{"formula": "CrVF5", "sg": "C2/c", "xc": "r²SCAN+U", "calculated Eg (direct) [eV]": 1.36}
{"formula": "Bi2O2(CN2)", "sg": "Fmmm", "xc": "DFT (r2SCAN)", "magnetic moment [μ_B/atom]": 0.0}
{"formula": "PaOClF2", "sg": "Pnma", "xc": "r²SCAN+rVV10", "cell volume per atom [Å^3/atom]": 16}
{"formula": "CaReO3", "sg": "C222_1", "xc": "DFT (r2SCAN)", "cell volume per atom [Å^3/atom]": 12}
{"formula": "LiCrO(SO4)", "sg": "P-1", "xc": "r²SCAN+U", "magnetic moment [μ_B/atom]": 0.0}
{"formula": "Ni7O8", "sg": "C2/m", "xc": "r²SCAN+U", "volumetric mass density [g/cm^3]": 6.33, "formation energy with respect to competing phases [meV per atom]": 71, "density of states at the Fermi energy [per eV per atom]": 0.16}
{"formula": "Ra2OSe", "sg": "Pmmn", "xc": "DFT (r2SCAN)", "O-p weight at the VB edge [%]": 51}
{"formula": "RbKTe", "sg": "P4/nmm", "xc": "HSE06, on r²SCAN+rVV10's cells", "HSE06 band gap pressure coefficient [meV per GPa]": 153, "HSE06 band gap volume deformation potential [eV]": -2.16}
{"formula": "NH4B5O8·4H2O", "sg": "I-4", "xc": "hybrid DFT (HSE06)", "calculated E_gap [eV]": 7.2}
{"formula": "LiErTe2", "sg": "P3m1", "xc": "r²SCAN+rVV10", "volumetric mass density [g/cm^3]": 5.85}
{"formula": "Ba2OIBr", "sg": "Ima2", "xc": "r²SCAN+rVV10", "magnetic moment [μ_B/atom]": 0.0}
{"formula": "Zr2IBr3", "sg": "Pm", "xc": "r²SCAN+rVV10", "cell volume per atom [Å^3/atom]": 27}
{"formula": "Na7Ni12Te6O36", "sg": "P2", "xc": "r²SCAN+U", "remark": "the magnetic order is undecided", "maximum local moment m_max [μB]": 1.69, "spontaneous magnetization [T]": 0.19, "absolute value of the spin polarization at EF [%]": 100, "energy gain of the FM state over the most stable alternative spin configuration [meV per magnetic atom]": 0.0}
{"formula": "CaCo3V4O12", "sg": "R-3", "xc": "r²SCAN+U", "remark": "the magnetic order is undecided", "magnetic moment [μ_B/atom]": 0.3}
{"formula": "Y2Pt2In", "sg": "Cmmm", "case": "non-spin-polarized", "xc": "DFT (r2SCAN)", "volumetric mass density [g/cm^3]": 9.96, "atomization energy per atom [eV/atom]": 5.55, "density of states at the Fermi energy [per eV per atom]": 0.47}
{"formula": "Ra2HgGe", "sg": "Fm-3m", "xc": "r²SCAN+rVV10", "magnetic moment [μ_B/atom]": 0.0}
{"formula": "La2Pt2O5", "sg": "P42/m", "xc": "DFT (r2SCAN)", "shear modulus [GPa]": 58, "E [GPa]": 155}
{"formula": "MnCo2B3", "sg": "P2_12_12_1", "xc": "DFT (r2SCAN)", "magnetic moment [μ_B/atom]": 0.5}
{"formula": "ThIr2Sn2", "sg": "P4/nmm", "xc": "DFT (r2SCAN)", "shear modulus [GPa]": 30, "E [GPa]": 84}
{"formula": "stishovite (SiO2)", "xc": "DFT (r2SCAN)", "volumetric mass density [g/cm^3]": 4.27, "formation energy with respect to competing phases [meV per atom]": 143, "atomization energy per atom [eV/atom]": 6.33, "lab value": "density 4.3 g/cm³ (stishovite, approximate), cohesive energy 1809.7 kJ/mol (stishovite, 298 K, enthalpy of atomisation from thermochemical data)"}
{"formula": "olivine-type Mg2SnS4", "xc": "HSEsol", "calculated Eg (direct) [eV]": 3.28, "calculated band gap including spin-orbit coupling [eV]": 3.26, "volumetric mass density [g/cm^3]": 3.29, "formation energy with respect to competing phases [meV per atom]": 13, "lab value": "band gap 2.05 eV (orthorhombic, approximate), density 3.237 g/cm³ (orthorhombic, single crystal, calculated from X-ray cell)"}
{"formula": "K4AuTlSn3", "sg": "Cc", "xc": "DFT (r2SCAN)", "magnetic moment [μ_B/atom]": 0.0}
{"formula": "HgCd2F6", "sg": "I4/mmm", "xc": "hybrid DFT (HSE06)", "ΔHf [eV/atom]": -2.0}
{"formula": "CoVO(PO4)", "sg": "C2/c", "xc": "r²SCAN+rVV10", "calculated E_gap [eV]": 0.3}
{"formula": "Ni2MnSi", "sg": "Pmmn", "xc": "DFT (r2SCAN)", "cell volume per atom [Å^3/atom]": 11}
{"formula": "Pb4Te3Se", "sg": "R3m", "xc": "hybrid DFT (HSE06)", "calculated E_gap [eV]": 0.7}
{"formula": "Lu2OsIr", "sg": "Fm-3m", "case": "no spin", "xc": "DFT (PBE)", "incompressibility [GPa]": 147}
{"formula": "Tl10Hg3Cl16", "sg": "I4/m", "xc": "r²SCAN+rVV10", "magnetic moment [μ_B/atom]": 0.0}
{"formula": "Ag4Sn3Se5", "sg": "C2", "xc": "DFT (PBE)", "calculated Eg (direct) [eV]": 0.37}
{"formula": "Na2UF8", "sg": "I4/mmm", "xc": "r²SCAN+U", "volumetric mass density [g/cm^3]": 4.58, "formation energy with respect to competing phases [meV per atom]": -52}
{"formula": "GaRhI6", "sg": "Fdd2", "xc": "DFT (r2SCAN)", "cell volume per atom [Å^3/atom]": 36}
{"formula": "LuBiO3", "sg": "R3c", "xc": "DFT (r2SCAN)", "cell volume per atom [Å^3/atom]": 15}